crystal  symmetry  case  functional  remark  result
SnTiBa2O6  P4/mmm, #123  uniaxial strain ∥ [110]: +4.5%, transverse dimensions constant  LAK  doubtful  average electron effective mass 0.83 mₑ
La2MnAlO6  P4/mmm  -  PBE  -  largest local magnetic moment (spin contribution) 3.174 μB
GaSb  Pa-3, #205  -  rev-vdW-DF2  -  density of states within about 0.4 eV of the Fermi energy 0.201 states/eV per atom; total-energy difference E − E_P4/nmm -181.1 meV/atom
ordered In0.5Ga0.5P0.5As0.5  R3m, #160  under biaxial strain of +0.75% in the (0001) plane  PBE  -  lattice constant a 4.172 Å; cell parameter along the c axis 20.20 Å; density 4.750 g cm⁻³; average nearest-neighbor distance 2.467 Å; shortest P nearest-neighbour distance 2.384 Å; maximum first-shell bond length around phosphorus 2.566 Å
Ag2NiPd  Pmmm, #47  under biaxial strain of +0.8% in the (010) plane  PBE  -  largest local magnetic moment (spin contribution) 0.443 μB; strain energy per atom 0.615 meV/atom; average in-plane stress (tensile positive) 0.728 GPa
Al2GaSb3  P3m1, #156  -  PBEsol  -  enthalpy of formation -0.11 eV atom⁻¹
Cd2MgSSe2  P-3m1, #164  -  PET-OMat-S (machine-learned potential)  -  lowest optical phonon frequency at Γ (imaginary shown as negative) 48.01 1/cm
InLaMgO4  I4mm, #107  cell parameters taken from MgLaYO4  r²SCAN  -  average nearest-neighbor distance 2.018 Å; mean distance between the indium site and the 9 closest atoms 2.555 Å
ordered HfSn0.5Si0.25Ge0.25O4  P-4m2, #115  uniaxial [110] strain of +1.6%  SevenNet-l3i5 (machine-learned potential)  -  strain energy per atom 1.189 meV/atom; uniaxial stress (+ tensile, − compressive) 1.954 GPa
NbScBa2O6  P4/mmm, #123  under biaxial strain of -2% in the (001) plane  optB88-vdW  doubtful  reciprocal of the direction-averaged inverse hole effective mass 1.645 mₑ
VNbP2  Imm2, #44  under biaxial strain of -1.5% in the (001) plane  SevenNet-0 (machine-learned potential)  -  strain energy per atom 5.732 meV/atom; average in-plane stress (tensile positive) -4.092 GPa
RuMgO3  R-3, #148  -  PET-OMat-S (machine-learned potential)  without LO-TO splitting  highest phonon wavenumber at q = 0 (without LO–TO splitting) 601 1/cm
TaZrC  P3m1  -  WC  -  theoretical band gap 0.00 eV
N-phase NbNaO3  -  -  PBE+D3(BJ)-ATM  -  S-wave velocity of the polycrystalline material 3.277 km s⁻¹; Debye temperature Θ_D from the average sound velocity 475.9 K
CdInAlO4  R3m  -0.75% biaxial strain in the (0001) plane  LAK  -  average electron effective mass 0.27 mₑ
GaIn2W2C  Amm2, #38  -  MACE-MPA-0 (machine-learned potential)  without LO-TO splitting  highest phonon wavenumber at q = 0 (without LO–TO splitting) 399 1/cm